Relaxed structures from a DFT study of these cases:
- the reaction Ga(OH)* + Cl* + H2O(g) → Ga(OH)2* + HCl(g) at a top Ga atom (originally bonded to 3 N and 2 Cl) on GaN(0001), with three Cl for every four top Ga atoms
- a top Ga atom (originally bonded to 3 N and 2 Cl) carrying 1 OH (the surface has 1 Cl fewer) on GaN(0001), with three Cl for every four top Ga atoms
- a top Ga atom (originally bonded to 3 N and 2 Cl) carrying 2 OH (the surface has 2 Cl fewer) on GaN(0001), with three Cl for every four top Ga atoms

They can include metastable forms and reference structures, such as a clean host or a free molecule. Learned potentials proposed many of the starting structures, and made any amorphous part.

A slab (Cl7Ga48H11N48O2), relaxed in r2SCAN+rVV10 with the first 57 atoms held:
116
Lattice="11.0056 0 0 -5.5028 9.5311 0 0 0 32.5" pbc="T T F"
H 1.829 0.009 6
H -0.906 1.589 6
H 1.829 3.167 6
H 7.332 3.187 6
H 4.597 4.766 6
H 7.332 6.345 6
H 1.829 6.364 6
H -0.906 7.943 6
H 1.829 9.522 6
N 7.339 0.003 7.02
N 4.586 1.589 6.954
N 10.085 1.589 7.02
N 1.836 3.18 7.02
N 7.339 3.174 7.02
N -0.917 4.766 6.954
N 4.582 4.766 7.02
N -3.667 6.357 7.02
N 1.836 6.351 7.02
N -0.921 7.943 7.02
N 4.586 7.943 6.954
N -3.667 9.528 7.02
Ga 3.708 0.068 7.603
Ga 0.917 1.589 7.639
Ga 6.341 1.589 7.603
Ga 3.708 3.109 7.603
Ga -1.795 3.245 7.603
Ga 0.838 4.766 7.603
Ga 6.42 4.766 7.639
Ga -1.795 6.286 7.603
Ga 3.708 6.422 7.603
Ga 0.917 7.943 7.639
Ga 6.341 7.943 7.603
Ga 3.708 9.463 7.603
N 3.668 0 9.56
N 9.171 0 9.56
N 0.917 1.589 9.56
N 6.42 1.589 9.56
N -1.834 3.177 9.56
N 3.668 3.177 9.56
N 0.917 4.766 9.56
N 6.42 4.766 9.56
N -1.834 6.354 9.56
N 3.668 6.354 9.56
N -4.586 7.943 9.56
N 0.917 7.943 9.56
Ga 1.834 0 10.198
Ga 7.337 0 10.198
Ga -0.917 1.589 10.198
Ga 4.586 1.589 10.198
Ga 1.834 3.177 10.198
Ga 7.337 3.177 10.198
Ga -0.917 4.766 10.198
Ga 4.586 4.766 10.198
Ga -3.669 6.354 10.198
Ga 1.834 6.354 10.198
Ga -0.917 7.943 10.198
Ga 4.586 7.943 10.198
N 1.833 0.031 12.118
N 4.609 1.576 12.111
N 10.056 1.573 12.148
N 1.848 3.185 12.137
N 7.35 3.211 12.137
N 4.583 4.759 12.14
N -0.937 7.911 12.131
N 1.826 9.509 12.137
N -0.893 4.757 12.173
N 1.834 6.355 12.152
N 7.323 6.366 12.156
N 4.589 7.953 12.157
Ga 6.446 1.6 12.746
Ga -1.825 9.528 12.733
Ga 0.894 1.615 12.756
Ga 3.691 3.143 12.773
Ga -1.828 3.176 12.82
Ga 0.95 4.76 12.842
Ga 6.404 4.777 12.804
Ga -1.85 6.324 12.812
Ga 3.675 6.356 12.78
Ga 0.887 7.933 12.789
Ga -4.575 7.989 12.78
Ga 3.637 9.514 12.837
N 6.494 1.625 14.639
N -1.819 9.516 14.641
N 0.861 1.654 14.663
N 3.754 3.082 14.703
N 3.692 6.355 14.725
N 0.82 7.904 14.726
N -4.551 8.075 14.736
N -1.821 3.17 14.786
N 1.009 4.747 14.829
N 6.377 4.8 14.766
N -1.896 6.284 14.785
N 3.59 9.48 14.829
Ga 1.895 0.164 15.317
Ga 4.683 1.476 15.364
Ga 10.072 1.553 15.386
Ga 1.96 3.09 15.446
Ga 7.332 3.197 15.373
Ga -0.87 4.734 15.441
Ga 4.53 4.727 15.372
Ga 1.868 6.405 15.395
Ga 7.25 6.416 15.377
Ga -1.015 7.919 15.358
Ga 4.615 7.921 15.403
Ga 1.683 9.503 15.453
O 5.751 0.554 16.731
O 2.533 1.477 16.661
Cl 3.33 4.416 17.314
Cl 5.799 6.818 17.259
Cl 2.31 7.657 17.301
Cl -1.839 7.941 17.44
H 5.421 0.072 17.5
Cl 10.379 1.034 17.504
Cl 7.137 3.344 17.53
H 2.293 1.431 17.595
Cl -0.504 4.704 17.58

A slab (Cl7Ga48H11N48O2), relaxed in r2SCAN+rVV10 with the first 57 atoms held:
116
Lattice="11.0056 0 0 -5.5028 9.5311 0 0 0 32.5" pbc="T T F"
H 1.829 0.009 6
H -0.906 1.589 6
H 1.829 3.167 6
H 7.332 3.187 6
H 4.597 4.766 6
H 7.332 6.345 6
H 1.829 6.364 6
H -0.906 7.943 6
H 1.829 9.522 6
N 7.339 0.003 7.02
N 4.586 1.589 6.954
N 10.085 1.589 7.02
N 1.836 3.18 7.02
N 7.339 3.174 7.02
N -0.917 4.766 6.954
N 4.582 4.766 7.02
N -3.667 6.357 7.02
N 1.836 6.351 7.02
N -0.921 7.943 7.02
N 4.586 7.943 6.954
N -3.667 9.528 7.02
Ga 3.708 0.068 7.603
Ga 0.917 1.589 7.639
Ga 6.341 1.589 7.603
Ga 3.708 3.109 7.603
Ga -1.795 3.245 7.603
Ga 0.838 4.766 7.603
Ga 6.42 4.766 7.639
Ga -1.795 6.286 7.603
Ga 3.708 6.422 7.603
Ga 0.917 7.943 7.639
Ga 6.341 7.943 7.603
Ga 3.708 9.463 7.603
N 3.668 0 9.56
N 9.171 0 9.56
N 0.917 1.589 9.56
N 6.42 1.589 9.56
N -1.834 3.177 9.56
N 3.668 3.177 9.56
N 0.917 4.766 9.56
N 6.42 4.766 9.56
N -1.834 6.354 9.56
N 3.668 6.354 9.56
N -4.586 7.943 9.56
N 0.917 7.943 9.56
Ga 1.834 0 10.198
Ga 7.337 0 10.198
Ga -0.917 1.589 10.198
Ga 4.586 1.589 10.198
Ga 1.834 3.177 10.198
Ga 7.337 3.177 10.198
Ga -0.917 4.766 10.198
Ga 4.586 4.766 10.198
Ga -3.669 6.354 10.198
Ga 1.834 6.354 10.198
Ga -0.917 7.943 10.198
Ga 4.586 7.943 10.198
N 1.827 0.029 12.117
N 4.608 1.58 12.11
N 1.849 3.183 12.14
N 7.346 3.213 12.145
N 4.591 4.763 12.144
N 1.831 6.351 12.148
N -0.936 7.915 12.122
N 1.828 9.509 12.138
N 10.057 1.574 12.152
N -0.894 4.752 12.169
N 7.325 6.367 12.156
N 4.588 7.952 12.157
Ga 6.444 1.597 12.747
Ga -1.83 9.529 12.721
Ga 0.897 1.613 12.764
Ga 3.694 3.15 12.773
Ga -1.831 3.176 12.822
Ga 0.946 4.756 12.841
Ga 6.411 4.785 12.824
Ga -1.844 6.328 12.802
Ga 3.671 6.355 12.776
Ga 0.884 7.93 12.779
Ga -4.576 7.984 12.786
Ga 3.641 9.513 12.837
N 6.485 1.612 14.647
N -1.826 9.527 14.621
N 0.866 1.649 14.673
N 3.761 3.1 14.703
N 3.676 6.355 14.716
N 0.817 7.899 14.712
N -4.556 8.07 14.742
N -1.831 3.17 14.795
N 0.999 4.74 14.83
N 6.394 4.819 14.806
N -1.871 6.298 14.754
N 3.595 9.48 14.834
Ga 1.9 0.15 15.334
Ga 4.665 1.484 15.347
Ga 10.076 1.556 15.39
Ga 1.965 3.093 15.449
Ga 7.323 3.19 15.374
Ga -0.877 4.747 15.423
Ga 4.531 4.748 15.384
Ga 1.856 6.4 15.389
Ga -3.714 6.453 15.411
Ga 4.611 7.911 15.399
Ga -1.013 7.951 15.363
Ga 1.687 9.486 15.434
O 5.601 0.327 16.662
O 2.556 1.482 16.656
Cl 3.235 4.411 17.301
Cl 5.604 6.814 17.259
Cl 2.247 7.66 17.306
Cl -2.253 7.876 17.294
Cl -0.632 1.098 17.522
Cl 7.002 3.159 17.538
H 5.64 0.418 17.62
H 2.32 1.441 17.591
Cl -0.621 4.794 17.579

A slab (Cl7Ga48H11N48O2), relaxed in r2SCAN+rVV10 with the first 57 atoms held:
116
Lattice="11.0056 0 0 -5.5028 9.5311 0 0 0 32.5" pbc="T T F"
H 1.829 0.009 6
H -0.906 1.589 6
H 1.829 3.167 6
H 7.332 3.187 6
H 4.597 4.766 6
H 7.332 6.345 6
H 1.829 6.364 6
H -0.906 7.943 6
H 1.829 9.522 6
N 7.339 0.003 7.02
N 4.586 1.589 6.954
N 10.085 1.589 7.02
N 1.836 3.18 7.02
N 7.339 3.174 7.02
N -0.917 4.766 6.954
N 4.582 4.766 7.02
N -3.667 6.357 7.02
N 1.836 6.351 7.02
N -0.921 7.943 7.02
N 4.586 7.943 6.954
N -3.667 9.528 7.02
Ga 3.708 0.068 7.603
Ga 0.917 1.589 7.639
Ga 6.341 1.589 7.603
Ga 3.708 3.109 7.603
Ga -1.795 3.245 7.603
Ga 0.838 4.766 7.603
Ga 6.42 4.766 7.639
Ga -1.795 6.286 7.603
Ga 3.708 6.422 7.603
Ga 0.917 7.943 7.639
Ga 6.341 7.943 7.603
Ga 3.708 9.463 7.603
N 3.668 0 9.56
N 9.171 0 9.56
N 0.917 1.589 9.56
N 6.42 1.589 9.56
N -1.834 3.177 9.56
N 3.668 3.177 9.56
N 0.917 4.766 9.56
N 6.42 4.766 9.56
N -1.834 6.354 9.56
N 3.668 6.354 9.56
N -4.586 7.943 9.56
N 0.917 7.943 9.56
Ga 1.834 0 10.198
Ga 7.337 0 10.198
Ga -0.917 1.589 10.198
Ga 4.586 1.589 10.198
Ga 1.834 3.177 10.198
Ga 7.337 3.177 10.198
Ga -0.917 4.766 10.198
Ga 4.586 4.766 10.198
Ga -3.669 6.354 10.198
Ga 1.834 6.354 10.198
Ga -0.917 7.943 10.198
Ga 4.586 7.943 10.198
N 1.859 0.013 12.13
N 4.585 1.605 12.13
N 10.071 1.561 12.126
N 1.809 3.183 12.107
N 7.34 3.172 12.14
N 4.59 4.771 12.131
N 7.301 0 12.152
N -0.92 4.756 12.154
N -3.666 6.362 12.156
N 1.861 6.374 12.151
N -0.92 7.917 12.16
N 4.606 7.942 12.158
Ga 0.905 1.59 12.735
Ga 3.64 3.188 12.749
Ga 3.702 0.012 12.79
Ga 6.397 1.604 12.823
Ga 9.174 3.15 12.776
Ga 0.933 4.782 12.763
Ga 6.421 4.761 12.778
Ga -1.842 6.329 12.829
Ga 3.702 6.352 12.828
Ga 0.907 7.933 12.826
Ga -4.557 7.974 12.798
Ga 3.635 9.506 12.78
N 0.876 1.586 14.645
N 3.554 3.234 14.644
N 3.754 0.03 14.717
N 9.193 3.097 14.729
N 0.95 4.802 14.688
N 6.44 4.757 14.701
N 3.596 9.472 14.724
N 6.368 1.631 14.778
N -1.848 6.271 14.839
N 3.757 6.352 14.807
N 0.892 7.913 14.791
N -4.496 8.031 14.764
Ga 10.098 1.485 15.329
Ga -0.857 4.661 15.341
Ga 7.262 0.015 15.404
Ga 1.935 0.132 15.358
Ga 1.766 3.141 15.356
Ga 7.354 3.184 15.379
Ga 4.63 4.679 15.418
Ga 1.888 6.352 15.396
Ga 7.283 6.353 15.394
Ga -0.949 7.936 15.411
Ga 4.673 7.972 15.411
Ga 4.491 1.751 15.483
O 2.67 1.483 16.637
O 4.823 3.297 16.789
Cl 10.617 0.179 17.236
Cl 0.149 3.577 17.216
Cl 5.919 6.43 17.273
H 5.499 3.365 17.48
Cl 7.819 3.619 17.499
Cl 2.184 6.244 17.549
Cl -1.641 7.913 17.505
Cl 6.996 0.195 17.553
H 2.654 1.413 17.599

A slab (Cl7Ga48H11N48O2), relaxed in r2SCAN+rVV10 with the first 57 atoms held:
116
Lattice="11.0056 0 0 -5.5028 9.5311 0 0 0 32.5" pbc="T T F"
H 1.829 0.009 6
H -0.906 1.589 6
H 1.829 3.167 6
H 7.332 3.187 6
H 4.597 4.766 6
H 7.332 6.345 6
H 1.829 6.364 6
H -0.906 7.943 6
H 1.829 9.522 6
N 7.339 0.003 7.02
N 4.586 1.589 6.954
N 10.085 1.589 7.02
N 1.836 3.18 7.02
N 7.339 3.174 7.02
N -0.917 4.766 6.954
N 4.582 4.766 7.02
N -3.667 6.357 7.02
N 1.836 6.351 7.02
N -0.921 7.943 7.02
N 4.586 7.943 6.954
N -3.667 9.528 7.02
Ga 3.708 0.068 7.603
Ga 0.917 1.589 7.639
Ga 6.341 1.589 7.603
Ga 3.708 3.109 7.603
Ga -1.795 3.245 7.603
Ga 0.838 4.766 7.603
Ga 6.42 4.766 7.639
Ga -1.795 6.286 7.603
Ga 3.708 6.422 7.603
Ga 0.917 7.943 7.639
Ga 6.341 7.943 7.603
Ga 3.708 9.463 7.603
N 3.668 0 9.56
N 9.171 0 9.56
N 0.917 1.589 9.56
N 6.42 1.589 9.56
N -1.834 3.177 9.56
N 3.668 3.177 9.56
N 0.917 4.766 9.56
N 6.42 4.766 9.56
N -1.834 6.354 9.56
N 3.668 6.354 9.56
N -4.586 7.943 9.56
N 0.917 7.943 9.56
Ga 1.834 0 10.198
Ga 7.337 0 10.198
Ga -0.917 1.589 10.198
Ga 4.586 1.589 10.198
Ga 1.834 3.177 10.198
Ga 7.337 3.177 10.198
Ga -0.917 4.766 10.198
Ga 4.586 4.766 10.198
Ga -3.669 6.354 10.198
Ga 1.834 6.354 10.198
Ga -0.917 7.943 10.198
Ga 4.586 7.943 10.198
N 1.848 0.015 12.144
N 4.607 1.588 12.126
N 1.801 3.175 12.131
N 7.374 3.182 12.139
N 4.597 4.742 12.122
N 1.856 6.347 12.136
N 7.312 6.367 12.138
N -0.926 7.945 12.133
N 1.827 9.526 12.139
N 10.084 1.573 12.169
N -0.925 4.79 12.162
N 4.569 7.936 12.155
Ga 3.648 3.156 12.743
Ga 3.693 0.018 12.804
Ga 0.915 1.584 12.819
Ga 6.439 1.604 12.782
Ga -1.801 3.185 12.822
Ga 0.917 4.78 12.788
Ga 6.428 4.751 12.767
Ga 3.693 6.314 12.794
Ga -1.868 6.384 12.795
Ga 0.908 7.925 12.755
Ga -4.6 7.974 12.776
Ga 3.644 9.514 12.825
N 3.602 3.121 14.631
N 3.724 0.046 14.743
N 6.495 1.631 14.717
N 6.447 4.734 14.696
N 0.919 4.812 14.744
N 0.903 7.882 14.668
N -4.628 8.014 14.719
N 0.914 1.577 14.776
N -1.737 3.211 14.805
N 3.732 6.23 14.758
N -1.932 6.435 14.756
N 3.605 9.478 14.805
Ga 7.218 6.384 15.323
Ga 1.886 0.015 15.388
Ga 10.096 1.54 15.44
Ga 4.675 1.649 15.444
Ga 1.824 3.189 15.365
Ga 7.412 3.199 15.384
Ga 4.638 4.571 15.38
Ga -0.906 4.894 15.371
Ga 1.887 6.374 15.351
Ga 4.554 7.865 15.407
Ga 1.719 9.485 15.372
Ga -0.874 8.003 15.457
O 4.871 3.145 16.741
O 0.176 9.518 16.67
Cl 5.904 6.457 17.24
Cl -0.588 6.186 17.303
Cl 2.635 7.476 17.267
H 5.51 3.198 17.468
Cl 1.814 3.524 17.512
Cl -3.072 9.242 17.497
Cl 10.138 1.016 17.551
Cl 7.746 3.464 17.554
H 0.26 9.421 17.627
